First-principles data

HSE06 run on Ga5IrSi3O15 (P21/m), carriers: electrons finished: smallest HSE06 direct gap between the first and second conduction bands near the band edge (up to 5 eV) = 0.86 eV
HSE06 run on stillwellite-type BaBAsO5, carriers: electrons finished: smallest HSE06 direct gap between the first and second conduction bands near the band edge (up to 5 eV) = 1.45 eV